Relaxed structures from a DFT study of the reaction Y-O-H* + SiH(NMe2)3 → Y-O-SiH(NMe2)2* + HNMe2 (next cycle's ligand exchange; following O-H* + YCp3 → O-Y(C5H5)2* + CpH and then O-Y(C5H5)2* + H2O → O-Y(C5H5)(OH)* + CpH and then O-Y(C5H5)(OH)* + H2O → O-Y(OH)2* + CpH; the grafted Y is bonded to three O and one OH of the surface) on α-cristobalite SiO2(101) with 4.9 single silanols per nm²

They can include metastable forms, forms that only their symmetry keeps from distorting, and reference structures, such as a clean host or a free molecule. Many lattices were held, and may come from another functional. Learned potentials proposed many of the starting structures, and made any amorphous part.

A slab (6 C, 36 H, 3 N, 66 O, 33 Si and 1 Y atoms), relaxed in r2SCAN+rVV10 with the first 40 atoms held:
145
Lattice="12.8567 0 0 -2.0524 12.6918 0 0 0 27.5" pbc="T T F"
H 7.08 2.814 6
H 3.353 5.987 6
H -0.375 9.16 6
H 8.755 12.333 6
H 1.73 0.184 6.474
H 10.859 3.357 6.474
H 7.132 6.53 6.474
H 3.405 9.703 6.474
O 5.86 1.102 7.332
O 2.133 4.275 7.332
O 11.262 7.448 7.332
O 7.535 10.621 7.332
Si 6.589 2.542 7.355
Si 2.862 5.715 7.355
Si -0.866 8.888 7.355
Si 8.264 12.061 7.355
Si 2.254 0.294 7.843
O 9.266 0.518 7.774
Si 11.383 3.467 7.843
O 5.539 3.691 7.774
Si 7.656 6.64 7.843
O 1.812 6.864 7.774
Si 3.929 9.813 7.843
O 10.942 10.037 7.774
O 0 2.816 7.898
O 9.129 5.989 7.898
O 5.402 9.162 7.898
O 1.675 12.335 7.898
Si 5.232 0.017 8.345
O 2.383 1.84 8.29
Si 1.505 3.19 8.345
O 11.512 5.013 8.29
Si 10.634 6.363 8.345
O 7.785 8.186 8.29
Si 6.907 9.536 8.345
O 4.058 11.358 8.29
O 7.806 2.577 8.414
O 4.078 5.75 8.414
O 0.351 8.923 8.414
O 9.48 12.096 8.414
Si 9.103 1.721 8.85
Si 5.38 4.896 8.848
O 10.409 2.672 8.867
O 6.682 5.851 8.862
Si 1.651 8.066 8.851
O 2.954 9.02 8.864
Si 10.778 11.238 8.857
O -0.775 12.192 8.864
O 5.297 0.616 9.843
O 10.656 6.981 9.836
O 6.925 10.204 9.812
O 1.513 3.775 9.852
O 8.875 1.163 10.349
O 5.194 4.336 10.343
O 1.457 7.476 10.34
O 10.556 10.674 10.354
Si 4.518 0.447 11.242
O 9.193 5.297 11.242
O 5.451 8.527 11.187
Si 6.241 9.936 11.241
O 1.644 11.752 11.247
O 0.007 2.166 11.33
Si 0.862 3.548 11.311
Si 9.98 6.714 11.273
O 3.609 1.748 11.477
O -0.135 4.793 11.611
O 8.955 7.918 11.605
O 5.201 11.134 11.58
Si 9.352 1.337 11.884
Si 5.645 4.569 11.879
Si 1.937 7.752 11.864
Si 11.04 10.842 11.894
O 10.803 0.677 12.091
O 7.103 3.914 12.134
O 3.4 7.117 12.124
O -0.35 10.222 12.097
O 5.805 6.14 12.242
O 2.052 9.318 12.19
O 9.482 2.892 12.321
Si 4.945 7.502 12.347
O -1.733 12.399 12.332
Si 12.339 1.081 12.421
Si 8.648 4.277 12.385
O 11.128 6.701 12.416
O 7.4 9.939 12.367
Si 1.184 10.681 12.412
O 5.638 0.409 12.464
O 1.987 3.534 12.466
Si -0.343 5.93 12.741
Si 8.709 9.055 12.735
Si 4.965 12.247 12.719
O 8.26 0.574 12.814
Si 3.377 2.732 12.774
O 4.56 3.856 12.817
O 0.882 6.977 12.827
O 9.987 10.037 12.833
O 8.839 4.989 13.846
O 5.16 8.231 13.794
O 1.423 11.301 13.847
O 12.528 1.652 13.933
O 3.37 1.883 14.102
H -0.412 2.601 14.075
H 6.064 8.212 14.143
O 8.331 8.334 14.149
O -0.541 5.179 14.185
O 4.623 11.556 14.159
H 9.689 4.852 14.28
H 8.634 7.426 14.271
H 4.693 10.596 14.251
Y 4.493 0.242 14.904
H 0.086 5.399 14.878
H 0.1 11.865 15.17
H 8.019 1.778 15.3
H 1.761 0.605 15.574
H 5.99 3.129 15.56
H 6.365 0.912 15.655
H 4.316 3.683 15.679
O 0.239 12.54 15.864
H 9.452 1.04 16.031
C 8.611 1.725 16.213
C 5.149 3.259 16.249
H 9.035 2.723 16.409
N 4.765 1.977 16.837
O 3.333 11.998 16.85
H 2.729 2.445 17.015
H 5.451 3.985 17.02
Si 6.119 0.855 17.27
N 7.805 1.282 17.338
H 2.783 11.665 17.569
C 3.567 2.135 17.654
H 3.309 1.193 18.141
H 9.529 0.633 18.353
H 3.685 2.9 18.434
C 8.629 1.239 18.534
H 8.97 2.243 18.831
N 5.785 0.65 19.002
H 4.071 11.264 19.114
H 5.775 2.73 19.276
H 8.091 0.798 19.368
C 3.888 12.125 19.763
C 5.756 1.809 19.865
H 2.999 11.909 20.379
H 4.852 1.829 20.493
H 6.622 1.843 20.548
H 4.743 12.175 20.463

A slab (6 C, 36 H, 3 N, 66 O, 33 Si and 1 Y atoms), relaxed in r2SCAN+rVV10 with the first 40 atoms held:
145
Lattice="12.8567 0 0 -2.0524 12.6918 0 0 0 27.5" pbc="T T F"
H 7.08 2.814 6
H 3.353 5.987 6
H -0.375 9.16 6
H 8.755 12.333 6
H 1.73 0.184 6.474
H 10.859 3.357 6.474
H 7.132 6.53 6.474
H 3.405 9.703 6.474
O 5.86 1.102 7.332
O 2.133 4.275 7.332
O 11.262 7.448 7.332
O 7.535 10.621 7.332
Si 6.589 2.542 7.355
Si 2.862 5.715 7.355
Si -0.866 8.888 7.355
Si 8.264 12.061 7.355
Si 2.254 0.294 7.843
O 9.266 0.518 7.774
Si 11.383 3.467 7.843
O 5.539 3.691 7.774
Si 7.656 6.64 7.843
O 1.812 6.864 7.774
Si 3.929 9.813 7.843
O 10.942 10.037 7.774
O 0 2.816 7.898
O 9.129 5.989 7.898
O 5.402 9.162 7.898
O 1.675 12.335 7.898
Si 5.232 0.017 8.345
O 2.383 1.84 8.29
Si 1.505 3.19 8.345
O 11.512 5.013 8.29
Si 10.634 6.363 8.345
O 7.785 8.186 8.29
Si 6.907 9.536 8.345
O 4.058 11.358 8.29
O 7.806 2.577 8.414
O 4.078 5.75 8.414
O 0.351 8.923 8.414
O 9.48 12.096 8.414
Si 9.105 1.723 8.846
Si 5.38 4.896 8.848
O 10.41 2.674 8.868
O 6.682 5.852 8.862
Si 1.651 8.064 8.85
O 2.953 9.021 8.864
Si 10.778 11.237 8.858
O -0.775 12.193 8.865
O 5.287 0.617 9.841
O 10.664 6.983 9.835
O 6.899 10.207 9.818
O 1.511 3.778 9.851
O 8.886 1.162 10.345
O 5.199 4.333 10.343
O 1.468 7.455 10.334
O 10.562 10.674 10.358
Si 4.5 0.454 11.234
O 9.193 5.308 11.238
O 5.444 8.532 11.205
O 0.022 2.168 11.341
Si 0.864 3.558 11.312
Si 9.988 6.721 11.272
Si 6.238 9.937 11.259
O 1.62 11.764 11.262
O 3.605 1.764 11.477
O -0.14 4.798 11.611
O 8.964 7.927 11.598
O 5.198 11.121 11.657
Si 9.371 1.354 11.875
Si 5.659 4.571 11.877
Si 1.947 7.739 11.856
Si 11.048 10.839 11.898
O 10.816 0.686 12.099
O 7.116 3.914 12.128
O 3.407 7.106 12.14
O 2.063 9.311 12.148
O -0.346 10.211 12.107
O 5.824 6.143 12.229
O 9.505 2.908 12.304
O -1.721 12.396 12.334
O 5.625 0.408 12.447
Si 12.355 1.081 12.428
Si 8.658 4.284 12.381
O 11.13 6.706 12.421
Si 4.952 7.495 12.36
O 7.409 9.938 12.373
Si 1.192 10.662 12.414
O 1.994 3.563 12.463
Si -0.341 5.933 12.745
Si 8.718 9.054 12.737
Si 4.964 12.293 12.734
O 8.27 0.601 12.8
Si 3.381 2.759 12.77
O 4.57 3.87 12.818
O 0.887 6.977 12.825
O 9.993 10.04 12.84
O 8.855 4.995 13.841
O 5.178 8.202 13.814
O 12.552 1.643 13.943
O 1.458 11.236 13.863
O 3.354 1.904 14.096
H -0.411 2.589 14.093
O 8.34 8.323 14.145
O -0.539 5.184 14.189
H 6.087 8.174 14.15
O 4.625 11.699 14.235
H 9.7 4.845 14.281
H 8.655 7.418 14.263
H 4.752 10.751 14.378
H 6.285 1.947 14.687
Y 4.468 0.261 14.833
H 0.111 5.378 14.87
H 5.197 5.444 15.165
H -0.027 11.912 15.227
H 8.51 1.11 15.28
H 1.767 0.717 15.45
H 6.84 4.891 15.547
H 9.616 2.448 15.634
O 0.211 12.655 15.805
C 5.834 5.018 15.956
C 8.867 1.768 16.075
H 3.268 4.183 16.097
Si 6.151 2.29 16.186
N 5.31 3.751 16.419
O 5.276 1.016 16.663
N 7.772 2.504 16.664
H 9.388 1.15 16.821
H 5.885 5.754 16.773
C 3.947 3.828 16.89
H 3.605 2.844 17.216
H 8.826 4.209 17.327
C 8.18 3.406 17.72
H 3.866 4.519 17.742
H 7.305 3.851 18.195
H 8.747 2.874 18.496
H 5.213 1.425 18.719
H 7.407 0.841 19.117
N 5.647 1.887 19.514
C 6.767 1.084 19.969
H 3.815 2.662 20.156
H 6.466 0.139 20.456
C 4.675 2.124 20.563
H 7.362 1.652 20.693
H 4.308 1.201 21.047
H 5.119 2.748 21.346

A slab (6 C, 36 H, 3 N, 66 O, 33 Si and 1 Y atoms), relaxed in r2SCAN+rVV10 with the first 40 atoms held:
145
Lattice="12.8567 0 0 -2.0524 12.6918 0 0 0 27.5" pbc="T T F"
H 7.08 2.814 6
H 3.353 5.987 6
H -0.375 9.16 6
H 8.755 12.333 6
H 1.73 0.184 6.474
H 10.859 3.357 6.474
H 7.132 6.53 6.474
H 3.405 9.703 6.474
O 5.86 1.102 7.332
O 2.133 4.275 7.332
O 11.262 7.448 7.332
O 7.535 10.621 7.332
Si 6.589 2.542 7.355
Si 2.862 5.715 7.355
Si -0.866 8.888 7.355
Si 8.264 12.061 7.355
Si 2.254 0.294 7.843
O 9.266 0.518 7.774
Si 11.383 3.467 7.843
O 5.539 3.691 7.774
Si 7.656 6.64 7.843
O 1.812 6.864 7.774
Si 3.929 9.813 7.843
O 10.942 10.037 7.774
O 0 2.816 7.898
O 9.129 5.989 7.898
O 5.402 9.162 7.898
O 1.675 12.335 7.898
Si 5.232 0.017 8.345
O 2.383 1.84 8.29
Si 1.505 3.19 8.345
O 11.512 5.013 8.29
Si 10.634 6.363 8.345
O 7.785 8.186 8.29
Si 6.907 9.536 8.345
O 4.058 11.358 8.29
O 7.806 2.577 8.414
O 4.078 5.75 8.414
O 0.351 8.923 8.414
O 9.48 12.096 8.414
Si 9.105 1.724 8.834
Si 5.382 4.894 8.842
O 10.411 2.672 8.868
O 6.678 5.856 8.862
Si 1.648 8.062 8.855
O 2.953 9.018 8.865
Si 10.78 11.238 8.856
O -0.774 12.193 8.865
O 5.293 0.613 9.846
O 10.699 7.024 9.811
O 6.856 10.185 9.841
O 1.535 3.762 9.859
O 8.871 1.145 10.32
O 5.227 4.28 10.32
O 1.445 7.453 10.336
O 10.562 10.678 10.355
O 9.237 5.316 11.149
Si 4.527 0.412 11.248
Si 10.013 6.735 11.231
O 1.679 11.704 11.25
Si 0.924 3.526 11.336
O 5.383 8.576 11.288
Si 6.234 9.946 11.316
O 0.121 2.118 11.372
O 3.607 1.7 11.524
O -0.099 4.748 11.633
O 8.957 7.908 11.558
Si 9.411 1.383 11.817
Si 5.709 4.551 11.839
O 5.272 11.166 11.802
Si 1.927 7.689 11.868
Si 11.063 10.822 11.891
O 10.837 0.673 12.016
O 7.182 3.929 12.116
O 5.84 6.133 12.129
O 3.386 7.033 12.102
O -0.327 10.199 12.074
O 9.589 2.94 12.203
O 2.058 9.255 12.193
Si 8.732 4.306 12.313
Si 12.358 1.064 12.433
O 11.149 6.724 12.381
Si 4.92 7.443 12.36
O 7.431 9.884 12.403
Si 1.209 10.626 12.408
O -1.727 12.367 12.368
O 5.637 0.392 12.474
O 2.063 3.546 12.484
Si -0.366 5.89 12.746
Si 8.749 9.007 12.727
O 8.306 0.721 12.802
Si 3.447 2.734 12.795
O 4.654 3.828 12.801
O 0.874 6.919 12.837
O 10.02 9.992 12.817
Si 5.018 12.382 12.826
O 8.984 5.013 13.768
O 1.46 11.236 13.846
O 12.432 1.75 13.905
O 5.119 7.986 13.878
H 9.914 5.031 14.051
O 8.451 8.239 14.138
O 3.482 1.927 14.158
O -0.732 5.17 14.171
H 8.7 7.305 14.173
H 6.032 7.995 14.193
H 8.281 11.825 14.229
H -0.331 4.302 14.31
O 4.718 12.04 14.4
H 11.873 1.355 14.622
H 9.079 1.655 14.823
Y 4.441 0.139 14.877
H 10.896 11.457 14.91
H 5.498 11.959 15.057
H 6.8 9.745 15.166
H 10.252 2.903 15.269
H 10.946 9.779 15.474
H 2.1 1.263 15.583
C 9.727 2.008 15.627
Si 8.289 11.985 15.697
C 10.785 10.818 15.79
N 10.683 0.972 16.013
H 5.267 9.975 16.024
O 2.308 0.467 16.101
C 6.35 10.124 16.085
N 6.665 11.555 16.225
N 9.47 10.986 16.393
H 9.091 2.314 16.471
H -1.28 11.101 16.493
O 4.954 0.351 16.883
H 2.841 0.769 16.855
H 12.038 2.293 16.931
H 6.738 9.531 16.922
C 11.49 1.37 17.162
H 12.215 0.59 17.398
H 9.411 9.183 17.488
H 5.049 12.018 17.483
C 6.14 12.1 17.48
H 8.454 0.464 17.571
C 9.331 10.269 17.641
H 5.258 0.479 17.778
H 10.873 1.565 18.052
H 8.367 10.474 18.109
H 10.117 10.561 18.355
H 6.529 11.568 18.36

A slab (6 C, 36 H, 3 N, 66 O, 33 Si and 1 Y atoms), relaxed in r2SCAN+rVV10 with the first 40 atoms held:
145
Lattice="12.8567 0 0 -2.0524 12.6918 0 0 0 27.5" pbc="T T F"
H 7.08 2.814 6
H 3.353 5.987 6
H -0.375 9.16 6
H 8.755 12.333 6
H 1.73 0.184 6.474
H 10.859 3.357 6.474
H 7.132 6.53 6.474
H 3.405 9.703 6.474
O 5.86 1.102 7.332
O 2.133 4.275 7.332
O 11.262 7.448 7.332
O 7.535 10.621 7.332
Si 6.589 2.542 7.355
Si 2.862 5.715 7.355
Si -0.866 8.888 7.355
Si 8.264 12.061 7.355
Si 2.254 0.294 7.843
O 9.266 0.518 7.774
Si 11.383 3.467 7.843
O 5.539 3.691 7.774
Si 7.656 6.64 7.843
O 1.812 6.864 7.774
Si 3.929 9.813 7.843
O 10.942 10.037 7.774
O 0 2.816 7.898
O 9.129 5.989 7.898
O 5.402 9.162 7.898
O 1.675 12.335 7.898
Si 5.232 0.017 8.345
O 2.383 1.84 8.29
Si 1.505 3.19 8.345
O 11.512 5.013 8.29
Si 10.634 6.363 8.345
O 7.785 8.186 8.29
Si 6.907 9.536 8.345
O 4.058 11.358 8.29
O 7.806 2.577 8.414
O 4.078 5.75 8.414
O 0.351 8.923 8.414
O 9.48 12.096 8.414
Si 9.103 1.722 8.842
Si 5.382 4.894 8.843
O 10.41 2.671 8.867
O 6.679 5.855 8.863
Si 1.65 8.064 8.856
O 2.953 9.019 8.864
Si 10.776 11.237 8.854
O -0.775 12.189 8.867
O 5.297 0.642 9.826
O 10.706 7.022 9.81
O 6.862 10.188 9.84
O 1.529 3.745 9.872
O 8.866 1.157 10.334
O 5.228 4.282 10.323
O 1.468 7.464 10.344
O 10.53 10.663 10.343
O 9.254 5.3 11.143
Si 4.543 0.417 11.224
Si 10.023 6.723 11.227
O 1.701 11.702 11.209
O 5.419 8.57 11.296
Si 6.245 9.959 11.319
O 0.099 2.111 11.386
Si 0.922 3.506 11.354
O 3.596 1.684 11.517
O 8.965 7.897 11.552
O -0.075 4.746 11.674
Si 9.401 1.364 11.842
Si 5.713 4.544 11.842
O 5.28 11.164 11.808
Si 1.947 7.711 11.876
Si 11.067 10.805 11.866
O 10.837 0.661 12.007
O -0.322 10.17 11.989
O 7.188 3.929 12.12
O 5.839 6.122 12.146
O 3.406 7.062 12.139
O 9.585 2.924 12.236
O 2.073 9.278 12.206
Si 8.741 4.297 12.311
O -1.702 12.348 12.334
O 5.66 0.422 12.424
Si 12.356 1.028 12.44
O 11.158 6.723 12.377
Si 4.948 7.452 12.377
O 7.46 9.901 12.396
Si 1.192 10.637 12.359
O 2.058 3.5 12.515
Si 8.765 9.002 12.712
O 8.315 0.693 12.834
Si 3.461 2.706 12.792
O 4.66 3.806 12.801
Si -0.348 5.912 12.759
O 0.889 6.944 12.838
O 10.046 9.978 12.828
Si 5.007 12.358 12.873
O 8.991 5.036 13.757
O 1.351 11.283 13.797
O 12.333 1.605 13.946
O 5.188 7.999 13.891
H 9.917 5.038 14.051
O 8.449 8.232 14.122
O 3.52 1.885 14.157
O -0.722 5.256 14.21
H 8.71 7.3 14.157
H 6.115 8.023 14.162
H 8.284 12.188 14.349
O 4.653 12.01 14.397
H -0.211 4.486 14.484
H 0.223 1.503 14.59
Y 4.568 0.045 14.76
H 7.113 10.117 14.919
H 8.376 2.88 15.013
H 10.203 11.013 15.086
H 2.208 1.898 15.179
H 7.654 1.357 15.527
H 10.724 3.343 15.502
H 5.795 11.931 15.483
Si 10.152 0.008 15.715
O 1.415 1.704 15.748
C 8.356 2.139 15.82
C 6.836 10.267 15.96
N 9.684 1.596 16.069
C 10.414 11.269 16.125
H 5.924 9.704 16.166
H -1.436 11.706 16.163
N 6.58 11.713 16.181
C 10.659 2.642 16.342
H 1.752 1.048 16.369
H 11.653 2.222 16.498
H 7.65 9.929 16.605
N 9.42 12.2 16.642
H 7.969 2.639 16.72
H 10.427 10.338 16.708
O 4.233 0.039 16.786
H 10.366 3.205 17.239
C 6.072 11.954 17.55
H 7.962 0.327 17.704
H 5.129 11.419 17.683
H 2.101 12.648 17.733
C 9.672 12.619 18.007
H 12.697 0.433 18.09
H 10.954 0.624 18.345
H 6.805 11.59 18.275
H 9.686 11.758 18.691

A slab (6 C, 36 H, 3 N, 66 O, 33 Si and 1 Y atoms), relaxed in r2SCAN+rVV10 with the first 40 atoms held:
145
Lattice="12.8567 0 0 -2.0524 12.6918 0 0 0 27.5" pbc="T T F"
H 7.08 2.814 6
H 3.353 5.987 6
H -0.375 9.16 6
H 8.755 12.333 6
H 1.73 0.184 6.474
H 10.859 3.357 6.474
H 7.132 6.53 6.474
H 3.405 9.703 6.474
O 5.86 1.102 7.332
O 2.133 4.275 7.332
O 11.262 7.448 7.332
O 7.535 10.621 7.332
Si 6.589 2.542 7.355
Si 2.862 5.715 7.355
Si -0.866 8.888 7.355
Si 8.264 12.061 7.355
Si 2.254 0.294 7.843
O 9.266 0.518 7.774
Si 11.383 3.467 7.843
O 5.539 3.691 7.774
Si 7.656 6.64 7.843
O 1.812 6.864 7.774
Si 3.929 9.813 7.843
O 10.942 10.037 7.774
O 0 2.816 7.898
O 9.129 5.989 7.898
O 5.402 9.162 7.898
O 1.675 12.335 7.898
Si 5.232 0.017 8.345
O 2.383 1.84 8.29
Si 1.505 3.19 8.345
O 11.512 5.013 8.29
Si 10.634 6.363 8.345
O 7.785 8.186 8.29
Si 6.907 9.536 8.345
O 4.058 11.358 8.29
O 7.806 2.577 8.414
O 4.078 5.75 8.414
O 0.351 8.923 8.414
O 9.48 12.096 8.414
Si 9.111 1.724 8.842
Si 5.378 4.894 8.846
O 10.408 2.68 8.864
O 6.678 5.853 8.864
Si 1.643 8.062 8.85
O 2.954 9.011 8.867
Si 10.782 11.237 8.851
O -0.774 12.195 8.864
O 5.306 0.614 9.844
O 1.551 3.806 9.838
O 10.673 7.012 9.818
O 6.848 10.156 9.856
O 8.949 1.143 10.34
O 5.197 4.293 10.329
O 1.38 7.458 10.321
O 10.58 10.654 10.34
Si 4.541 0.377 11.24
O 0.075 2.128 11.219
O 9.167 5.363 11.19
O 1.743 11.642 11.231
Si 0.889 3.532 11.28
Si 9.993 6.756 11.251
O 5.412 8.556 11.363
Si 6.259 9.933 11.35
O 3.571 1.633 11.506
O -0.135 4.737 11.614
O 8.987 7.964 11.596
Si 1.9 7.648 11.841
O 5.288 11.157 11.819
Si 9.428 1.415 11.858
Si 5.659 4.51 11.862
Si -1.75 10.839 11.863
O 3.357 6.954 11.97
O 7.138 3.899 12.115
O -0.295 10.194 12.063
O 10.867 0.758 12.171
O 9.568 2.984 12.205
O 5.773 6.08 12.232
O 2.071 9.199 12.22
O -1.648 12.408 12.247
Si 8.675 4.324 12.335
Si 12.434 1.091 12.365
O 2.007 3.492 12.45
O 11.144 6.714 12.384
Si 4.857 7.407 12.355
O 7.461 9.895 12.426
Si 1.248 10.592 12.407
O 5.643 0.397 12.474
Si -0.385 5.866 12.746
O 8.299 0.738 12.796
Si 3.38 2.665 12.769
O 4.608 3.737 12.802
O 0.876 6.874 12.834
Si 8.808 9.065 12.773
O 10.047 10.094 12.825
Si 5.03 12.379 12.839
O -0.157 1.76 13.839
O 8.87 5.009 13.805
O 1.5 11.227 13.834
O 4.956 8.02 13.857
H 0.781 1.777 14.086
O 3.308 1.845 14.127
H 9.785 5.059 14.122
O -0.73 5.143 14.17
H 8.488 7.4 14.217
O 8.693 8.343 14.221
H -0.397 4.245 14.284
H 8.035 11.835 14.318
O 4.703 12.04 14.401
H 4.631 7.475 14.577
Y 4.472 0.171 14.83
H 8.79 1.549 15.039
H 10.255 2.545 15.043
H 6.572 9.684 14.966
H 10.698 11.79 15.095
H 5.442 11.879 15.125
H 10.93 10.062 15.389
C 9.593 1.932 15.674
Si 8.071 11.914 15.798
H 5.081 9.791 15.906
C 6.165 9.942 15.944
C 10.647 11.011 15.863
N 10.317 0.845 16.304
N 6.458 11.349 16.262
H 9.14 2.595 16.426
N 9.311 10.94 16.434
H 2.053 0.612 16.557
H 12.102 1.923 16.623
H -1.462 11.242 16.634
O 0.738 12.685 16.582
H 6.59 9.254 16.683
O 5.196 0.652 16.777
H 9.32 8.915 17.036
H 3.513 0.394 17.132
C 11.377 1.302 17.175
H 5.933 0.899 17.332
C 9.19 9.924 17.454
H 11.903 0.45 17.609
H 4.849 11.603 17.595
C 5.937 11.72 17.58
H 8.24 0.07 17.795
H 8.214 9.97 17.94
H 10.978 1.916 17.996
H 9.952 10.065 18.234
H 6.358 11.095 18.38

A slab (6 C, 36 H, 3 N, 66 O, 33 Si and 1 Y atoms), relaxed in r2SCAN+rVV10 with the first 40 atoms held:
145
Lattice="12.8567 0 0 -2.0524 12.6918 0 0 0 27.5" pbc="T T F"
H 7.08 2.814 6
H 3.353 5.987 6
H -0.375 9.16 6
H 8.755 12.333 6
H 1.73 0.184 6.474
H 10.859 3.357 6.474
H 7.132 6.53 6.474
H 3.405 9.703 6.474
O 5.86 1.102 7.332
O 2.133 4.275 7.332
O 11.262 7.448 7.332
O 7.535 10.621 7.332
Si 6.589 2.542 7.355
Si 2.862 5.715 7.355
Si -0.866 8.888 7.355
Si 8.264 12.061 7.355
Si 2.254 0.294 7.843
O 9.266 0.518 7.774
Si 11.383 3.467 7.843
O 5.539 3.691 7.774
Si 7.656 6.64 7.843
O 1.812 6.864 7.774
Si 3.929 9.813 7.843
O 10.942 10.037 7.774
O 0 2.816 7.898
O 9.129 5.989 7.898
O 5.402 9.162 7.898
O 1.675 12.335 7.898
Si 5.232 0.017 8.345
O 2.383 1.84 8.29
Si 1.505 3.19 8.345
O 11.512 5.013 8.29
Si 10.634 6.363 8.345
O 7.785 8.186 8.29
Si 6.907 9.536 8.345
O 4.058 11.358 8.29
O 7.806 2.577 8.414
O 4.078 5.75 8.414
O 0.351 8.923 8.414
O 9.48 12.096 8.414
Si 9.107 1.723 8.84
Si 5.383 4.895 8.842
Si 10.778 11.237 8.85
O 10.41 2.675 8.868
O 6.679 5.857 8.862
Si 1.65 8.063 8.853
O 2.953 9.02 8.864
O -0.777 12.193 8.867
O 5.291 0.639 9.833
O 10.692 7.025 9.813
O 6.852 10.203 9.833
O 1.518 3.742 9.87
O 8.913 1.136 10.332
O 5.233 4.285 10.321
O 1.464 7.442 10.33
O 10.537 10.649 10.332
Si 4.521 0.435 11.233
O 9.248 5.317 11.164
Si 10.015 6.74 11.24
O 1.667 11.728 11.205
O 5.415 8.583 11.29
Si 6.24 9.969 11.313
O 0.101 2.143 11.448
Si 0.926 3.538 11.361
O 3.6 1.72 11.527
O 8.957 7.909 11.579
O -0.078 4.779 11.653
Si 9.419 1.373 11.844
Si 5.72 4.561 11.839
Si 11.082 10.795 11.85
O 5.263 11.169 11.815
Si 1.959 7.707 11.853
O -0.311 10.157 11.988
O 10.843 0.671 12.112
O 7.188 3.928 12.113
O 5.862 6.142 12.127
O 3.413 7.05 12.112
O 2.1 9.28 12.137
O 9.592 2.935 12.212
Si 8.736 4.302 12.321
Si 1.21 10.626 12.341
O -1.684 12.346 12.292
O 5.63 0.405 12.447
O 11.154 6.74 12.387
Si 4.95 7.456 12.366
O 7.457 9.934 12.38
Si 12.389 1.025 12.467
O 2.072 3.563 12.501
Si 8.752 9.035 12.723
O 8.301 0.712 12.813
Si 3.461 2.75 12.806
O 4.661 3.851 12.803
Si -0.343 5.937 12.751
O 0.895 6.968 12.832
O 10.051 9.989 12.814
Si 4.992 12.391 12.834
O 8.982 5.001 13.782
O 1.405 11.228 13.788
O 5.156 8.005 13.88
O 12.556 1.554 14.001
H 9.909 5.029 14.065
O 8.412 8.31 14.148
O 3.507 1.952 14.168
O -0.695 5.256 14.199
H 8.709 7.395 14.241
H 6.074 8.06 14.176
H 8.376 11.625 14.424
O 4.666 12.063 14.405
H -0.127 4.526 14.468
H 11.869 1.257 14.657
H 8.998 1.641 14.847
Y 4.308 0.106 14.903
H 1.432 0.69 15.071
H 10.246 2.875 15.073
H 10.492 10.479 15.087
H 5.446 11.999 15.064
H 6.754 9.773 15.469
C 9.711 2.053 15.563
O 1.972 0.256 15.756
Si 8.253 12.017 15.842
N 10.656 1.027 16.003
H 5.189 10.106 16.236
C 10.481 10.371 16.172
C 6.269 10.268 16.314
N 6.577 11.71 16.285
H 2.083 0.93 16.438
H 9.147 2.48 16.404
H 10.411 9.298 16.4
H -1.423 10.752 16.559
H 12.044 2.42 16.745
N 9.355 11.092 16.745
O 4.709 0.104 16.928
C 11.519 1.514 17.075
H 6.633 9.799 17.238
H 12.262 0.756 17.33
H 4.899 12.439 17.345
C 5.99 12.401 17.442
H 8.413 0.734 17.497
H 2.537 12.549 17.843
H 10.949 1.773 17.98
C 9.29 10.994 18.188
H 6.236 11.892 18.384
H 9.156 9.951 18.512
H 8.456 11.58 18.586
H 10.213 11.368 18.659
